DFT results

We ran DFT-PBEsol on a (11-20)-oriented surface of Mn-Fe-Ni compound MnFe2Ni (R-3m, #166) (film thickness 4.9 Å) (remark: doubtful) and found that its work function is 4.3 eV.
When a neutral vacant O site (4-fold site) in calcium chromium hafnium oxide CaCr2HfO6 (R3, #146) (40-atom cell, μ_i = μ_i(pure element)) is calculated with DFT-PBEsol, the defect formation enthalpy ΔH_f is 5.0 eV.